First-principles data

At the HSE06 on r2SCAN geometries level, an O atom (bonded to 2 In and 1 Zn at 1.87 to 2.17 Å) in amorphous indium-zinc oxide (2:1 In:Zn) (defect-free, quenched sample 1) (remark: such values missed their lab check; a learned potential made the glass) shows a quadrupole coupling C_Q of ¹⁷O of 5.48 MHz. At the HSE06 on r2SCAN geometries level, an O atom (neighbours Zn at 1.93 Å (which has 4 O), Zn at 1.95 Å (4 O), Zn at 1.99 Å (4 O), Zn at 2.03 Å (3 O); 2.96 Å from the defect) at an O vacancy (charge 0; the missing O was bonded to 1 In, 1 Ga and 1 Zn; nearest metals In at 1.1 Å, Zn at 1.8 Å, Ga at 2.9 Å, Zn at 3.1 Å and Zn at 3.3 Å) in amorphous In-Ga-Zn-O (In:Ga:Zn = 1:1:4) (remark: such values missed their lab check; a learned potential made the glass) shows a quadrupole coupling C_Q of ¹⁷O of 1.47 MHz and a field-gradient asymmetry η of 0.34. At the DFT-r2SCAN level, Mg on Hf's site in HfO2 in Pca21 shows a distance from the Mg atom to its nearest neighbour, O (charge 0) of 1.97 Å and a displacement of the Mg atom from the lattice site (charge 0) of 0.30 Å. At the r2SCAN+rVV10 level, the reaction Se-Se + HF → Se-F + H-Se of one molecule with one Se-Se bond in amorphous GeSe2 (at one 2.31 Å bond picked as typical, with the attacked Se bonded to 1 Se and 1 Ge, and the leaving Se to 1 Se and 1 Ge at an angle of 100° to the bond, in the product) (remark: a learned potential made the glass; the attacked bond doesn't fully break) shows a Bader charge of the attacked Se of 0.48 e, a Bader charge of the leaving Se of 0.03 e, a Bader charge of the molecule's F of -0.62 e and a Bader charge of the transferred H of 0.05 e. At the rev-vdW-DF2 level, SiH2I* on Co/Si-terminated CoSi(100) shows a net Bader charge on the adsorbate of 0.01 e, a work function change on adsorption (one adsorbate per 1.17 nm²) of -0.07 eV and a highest harmonic wavenumber of the adsorbate of 2126 cm-1. At the HSE06 on r2SCAN geometries level, a Ga atom (bonded to 4 O; 2.71 Å from the defect) at an O vacancy holding one H (charge -1; as H on metal; the missing O was bonded to 1 In, 1 Ga and 2 Zn; nearest metals Zn at 1.6 Å, In at 2.0 Å, In at 2.2 Å, Zn at 2.3 Å and Ga at 3.0 Å) in amorphous In-Ga-Zn-O (In:Ga:Zn = 4:2:3) (remark: such values missed their lab check; a learned potential made the glass; it may ionize in a larger cell; metals trap two of the electrons, and in HSE06 such forms are almost never as stable as charge +1) shows a quadrupole coupling C_Q of ⁷¹Ga of 21.0 MHz. According to r2SCAN+rVV10, the etch step (*O)SiF3 + CH3F(g) → *OCH3 + SiF4(g) (CH3F breaking the last Si-O back bond; once the site has reacted with 1 HF) on amorphous SiO2 with 4.1 F per nm² (at the Si that starts bonded to F at 1.56, F at 1.57, F at 1.57 and O at 1.61 Å, whose 1.61 Å bond breaks, 1.45 nm² cell) (remark: one patch of a glass that a learned potential made; one site of one small amorphous model; the surface is metastable, as it has a lower form) has a zero-point correction to the activation barrier (from the adsorbed state) of -0.04 eV, a zero-point correction to the transition-state energy (relative to the separated reactants) of -0.01 eV, a zero-point correction to the adsorption energy before reaction of 0.03 eV and a zero-point correction to the reaction energy (from the separated reactants to the separated products) of 0.03 eV. According to r2SCAN-D4/SMD//B3LYP-D4, the aqueous cleavage of the Si-O bond of Si(OH)-O at a corner of the prism Si6O9, on the edge between its two triangles, whose other corners bear H (a cluster model of SiO2) by acid hydrolysis with H3O⁺ (3 further explicit waters, etchant at 1 mol/L, associative path) (remark: this method missed its lab check; probably too high, as the hydronium must stay beside the bond) has a Gibbs energy barrier at 25 °C (largest rise from the reactants or any minimum reached first) of 97.6 kJ/mol and a log10 of the Eyring rate per bond in s⁻¹ (25 °C, 1 mol/L of etchant) of -4.3. At the PBEsol ΔSCF on HSE06 geometries level, a Si atom (bonded to 3 O at 1.62 to 1.69 Å and 1 C at 1.85 Å; 2.6 Å from the defect's centre; 0.9 Å into the amorphous SiO2 from the interface at the C face (000-1) of 4H-SiC) at an O vacancy (charge +2; 1.7 Å into the amorphous SiO2 from the interface at the C face (000-1) of 4H-SiC) in a stack of SiO2 on the {0001} faces of 4H-SiC (remark: atoms' shifts narrowly missed their lab check; one small model of the interface; the frozen core made Si's shifts 12% too large in test molecules; includes this model's interface dipole) shows a core-level Si 2p binding-energy shift (relative to the mean line inside the 4H-SiC without the defect) of 2.41 eV, an initial-state part of the Si 2p shift (relative to the mean line inside the 4H-SiC without the defect) of 1.71 eV and a final-state (screening) part of the Si 2p shift (relative to the mean line inside the 4H-SiC without the defect) of 0.70 eV. At the LAK on r2SCAN geometries level, an In atom (neighbours O at 2.08, 2.09, 2.17, 2.17, 2.25 and 2.33 Å; nearest metal Ga at 3.38 Å; 4.96 Å from the defect) at an O vacancy (charge +1; the missing O was bonded to 2 In and 1 Ga; nearest metals Ga at 1.8 Å, In at 2.1 Å, In at 2.7 Å, In at 2.9 Å and In at 3.7 Å) in amorphous indium-gallium oxide (3:1 In:Ga) (remark: not checked against measurements; a learned potential made the glass; the isotropic part lacks core polarization; this form is never the stable one in HSE06) shows an isotropic ¹¹⁵In hyperfine coupling of 62.5 MHz, a principal ¹¹⁵In hyperfine value (smallest in size) of 59.2 MHz, a principal ¹¹⁵In hyperfine value (middle in size) of 60.2 MHz and a principal ¹¹⁵In hyperfine value (largest in size) of 68.1 MHz. According to HSE06 on r2SCAN geometries, a Ga atom (bonded to 4 O at 1.77 to 1.88 Å) in low-density non-crystalline InGaZnO4 (mass density 5.53 g/cm³) (defect-free, quenched sample 7) (remark: such values missed their lab check; a learned potential made the glass) has a quadrupole coupling C_Q of ⁷¹Ga of -25.6 MHz. According to DFT-r2SCAN, the 180° domain wall on (10-10) in wurtzite ZnO (the zigzag inversion boundary IDB*, at +2% biaxial strain across the polar axis) (remark: not checked against measurements) has a wall energy of 144.6 mJ/m², a barrier for the whole wall to move one step of 172.0 mJ/m² and a change in polarization across the wall of 152.3 μC/cm². At the DFT-PBEsol level, lanthanum and niobium co-doped HfO2, antipolar orthorhombic phase (Pbca), at 3.12% and 3.12% of cation sites, respectively (stress-free, one quasi-random Hf30LaNbO64 cell) (remark: not checked against measurements) shows a computed band gap (counting any defect levels) of 3.1 eV. According to DFT-PBEsol, interstitial F at the metastable form of the coincidence interface of Al-terminated θ-CuAl2(001) with N-terminated WC-type TaN(0001) (one solute atom per 1.08 nm², matched at 3:15 surface cells, rotated by 15°, TaN strained by 0.1% and -3.7%) (remark: the same calculation in r2SCAN missed its lab check; an idealized interface, with no sites tried inside the TaN; the clean interface may be only metastable; a lower structure may exist; the fracture surfaces are metastable; a lower, rearranged form on a fracture surface isn't counted; the conductor would break within itself first) has a Rice-Wang change in the work of separation per solute atom (negative if embrittling) (solute on the CuAl2 fracture surface) of -0.60 eV. At the RPBE level, alumina (Al2O3) in R-3c, #167 (corundum-type structure, in tension along [0001], other stresses relaxed) shows a true tensile stress (at 1% tensile strain) of 4.10 GPa, a true tensile stress (at 2.5% tensile strain) of 10.0 GPa, a true tensile stress (at 5% tensile strain) of 19.6 GPa, a true tensile stress (at 7.5% tensile strain) of 28.7 GPa, a true tensile stress (at 10% tensile strain) of 37.2 GPa and a true tensile stress (at 12.5% tensile strain) of 44.6 GPa. At the harmonic transition-state theory on r2SCAN+rVV10//rev-vdW-DF2 level, CNH2* → NH2* + C* on Al/Co-terminated CoAl(110) (remark: the same calculation in rev-vdW-DF2 missed its lab check on barriers; the slab's lower magnetic state isn't used) shows a log10 of the forward rate constant in s⁻¹ (200 °C) of -4.5, a log10 of the forward rate constant in s⁻¹ (300 °C) of -1.4, a log10 of the forward rate constant in s⁻¹ (400 °C) of 0.7 and a log10 of the backward rate constant in s⁻¹ (300 °C, per site at unit coverages) of 1.6. According to r2SCAN-D4//ωB97X-D3(BJ), the gas-phase reaction WOF4 + HCl → WOClF3 + HF (remark: the same calculation in ωB97M-V missed its lab check on transition metals' reaction enthalpies) has a reaction enthalpy at 298 K of 28.9 kJ/mol. According to rev-vdW-DF2 on r2SCAN+rVV10 geometries, the reaction Ge-O + HF → Ge-F + H-O of one molecule with one Ge-O bond in GeO2 glass (at one 1.76 Å bond picked as typical, with the attacked Ge bonded to O at 1.74, O at 1.76, O at 1.76 and O at 1.77 Å, and the leaving O to 2 Ge at an angle of 126° to the bond) (remark: barely checked against measurements; a learned potential made the glass; probably about 0.2 eV too low, to judge by coupled cluster on molecules; the attacked bond doesn't fully break) has a transition-state energy (relative to the free gas and the empty glass) of 0.53 eV and an activation barrier (from the molecule's lowest state beside the bond) of 0.88 eV. According to rev-vdW-DF2, CNH* → CN* + H* on the Si-terminated TaSi2(10-12) surface (remark: not checked against measurements; the surface itself rearranges) has a reaction energy (each species adsorbed separately) of 0.28 eV. At the scalar-relativistic r2SCAN level, the isolated neutral Ti–Rh diatomic system (lowest electronic state found, relative to the separate atoms) (remark: not checked against measurements; r2SCAN's free Ti atom has a configuration that isn't the lowest in CCSD(T)) shows an interaction energy (0.9 Å apart) of 172.6 eV, an interaction energy (1 Å apart) of 101.5 eV, an interaction energy (1.1 Å apart) of 59.35 eV, an interaction energy (1.2 Å apart) of 33.60 eV, an interaction energy (1.3 Å apart) of 17.66 eV and an interaction energy (1.4 Å apart) of 7.822 eV. According to ωB97X-D3(BJ), gaseous BCl(NH2)2 (name: diaminochloroborane) has a Hirshfeld charge on the B atom of 0.19 e, a Hirshfeld charge on the Cl atom of -0.14 e and a Hirshfeld charge on each amido ligand of -0.02 e. According to DFT-PBEsol, the band of the antisymmetric C-H stretch of CH3 bonded to C (6 modes per cell) at the reacting site after the step Si-H* + Hf(NEtMe)4 → Si-Hf(NEtMe)3* + HNEtMe on dimerized Si(100) slab (2×1 reconstruction, one terminal H per dimer atom) (1.2 nm² cell) (remark: not checked against measurements; the product may have lower forms; rough, from few k-points) has an infrared intensity (per cell, summed over both in-plane directions) of 120 km/mol. According to CCSD(T)//ωB97X-D3(BJ), the gas-phase dissociation Si(O)MeF → SiOF + CH3 (remark: not checked against measurements) has a bond dissociation energy at 0 K of 3.77 eV. According to HISS, an iridium-for-silicon substitution (IrSi) in 4H-silicon carbide (on the hexagonal site of Si, net spin 1 μB at charge 0 and 2 μB at charge -1) has a mass-weighted displacement ΔQ between the charge states (0/-1) of 0.74 amu^½ Å and a largest displacement of an atom between the charge states (0/-1) of 0.08 Å. At the r2SCAN+rVV10 level, AsH3/AlN(0001) with NH2 and NH3 on the top-layer Al atoms in a 3:1 ratio (coverage 1.00 per nm², intact) (remark: not checked against measurements; the slab has an unscreened polarization field) shows an adsorption energy (negative if bound) of -0.23 eV. According to B2GP-PLYP-D3(BJ)//ωB97X-D3(BJ), the gas-phase dissociative ionization e⁻ + YH(NHMe)2 → YH(NHMe) + NHMe⁺ (rearranged) + 2 e⁻ (remark: not checked against measurements) has a thermochemical threshold energy at 0 K of 9.87 eV. At the scalar-relativistic MP2 level, the isolated neutral Fe–Hf diatomic system (lowest electronic state found, relative to the separate atoms) (remark: not checked against measurements; lacks spin-orbit coupling, which matters here) shows an interaction energy (1 Å apart) of 114.1 eV. At the HSE06 ΔSCF on r2SCAN geometries level, an O atom (neighbours Zn at 1.93 Å (which has 4 O), Zn at 2.02 Å (4 O), Zn at 2.05 Å (4 O), In at 2.26 Å (5 O); 3.93 Å from the defect) at an O vacancy holding one H (charge -1; as H on metal; the missing O was bonded to 3 In and 1 Ga; nearest metals Ga at 1.6 Å, In at 2.2 Å, In at 2.4 Å, In at 2.5 Å and Ga at 3.4 Å) in amorphous In-Ga-Zn-O (In:Ga:Zn = 2:1:2) (remark: not checked against measurements; a learned potential made the glass; the structure isn't a minimum in HSE06; it may ionize in a larger cell; metals trap two of the electrons, and in HSE06 such forms are almost never as stable as charge +1; without the cell's charged background, about 0.2 eV higher per unit of positive charge) shows a core-level O 1s binding-energy shift (relative to its element's mean in the defect-free film) of -0.83 eV. According to ωB97M(2)//PBE0-D3(BJ), the gas-phase reaction BMe2(NHiPr) → BMe2(NH2) + propene (remark: not checked against measurements) has a reaction enthalpy at 298 K of 72.2 kJ/mol. At the PBEsol on HSE06 geometries level, a Si dangling bond (backed by one Ge, one O and one Si) (charge +1; 1.0 Å into the Si0.5Ge0.5 from the interface; nearest its centre are Si at 0.0 Å, O at 1.6 Å and Si at 2.3 Å) in a stack of SiO2 on strained Si0.5Ge0.5(001) lattice-matched in plane to Si (remark: atoms' shifts narrowly missed their lab check; one small model of the interface; the alloy is an ordered stand-in) shows an initial-state Si 2p binding-energy shift caused by the defect (one atom 3.5 Å from the defect's centre) of 0.38 eV, an initial-state Ge 2p binding-energy shift caused by the defect (one atom 3.6 Å from the defect's centre) of 0.43 eV, an initial-state O 1s binding-energy shift caused by the defect (one atom 3.8 Å from the defect's centre) of 0.47 eV, an initial-state Ge 2p binding-energy shift caused by the defect (one atom 3.8 Å from the defect's centre) of 0.30 eV, an initial-state Si 2p binding-energy shift caused by the defect (one atom 3.8 Å from the defect's centre, the lower in value of 2 sorts there) of 0.34 eV and an initial-state Si 2p binding-energy shift caused by the defect (one atom 3.8 Å from the defect's centre, the higher in value of 2 sorts there) of 0.40 eV. At the DFT-r2SCAN level, an arsenic vacancy defect (VAs) in gallium arsenide (GaAs) (net spin 0 μB at charge +1 and 1 μB at charge 0) (remark: one charge is never the lowest (negative U); such energies were too low in their lab check) shows a vertical photoionization energy (electron release from charge 0) of 0.66 eV and a vertical emission energy if radiative (hole capture at charge 0) of 0.29 eV. At the RPBE//rev-vdW-DF2 level, the reaction RuCp(CO)2* → Ru(CO)2* + (Cp)* on Ru(10-15) (remark: this method puts whole depositions too far uphill) shows a reaction energy (each species adsorbed separately) of -0.33 eV.